Simulation summary

the second intermediate in the aqueous cleavage of the Al-N bond of Al(NH2)2(NH3)-NHAl(NH2)2(NH3) (a cluster model of AlN) by F⁻, 3 further explicit waters, etchant at 1 mol/L, a path on which the metal first binds the new group; at this point: with the bond whole and a new group other than water on the metal
functional: B3LYP-D4/C-PCM
Al–N distance to the leaving group: 2.077 Å

transition state of OH⁻-mediated Al-N bond scission in Al(NH2)2(NH3)-NHAl(NH2)2(NH3) (an AlN cluster model) in aqueous solution, 3 further explicit waters, etchant at 1 mol/L, hydrolysis; at this point: Al-N breaks
functional: B3LYP-D4/C-PCM
Al–N distance to the leaving group: 3.118 Å
abs(ν_imag): 76 cm⁻¹